Computed values

tin disulfide (SnS2) (No. 166), at 3 GPa / rev-vdW-DF2 / V/N: 21.3 Å³ per atom
C1 In2 O1 (No. 166), +1.6% biaxial strain in the (0001) plane / SCAN / N(E) within ~0.2 eV of E_F: 0.100 states/eV per atom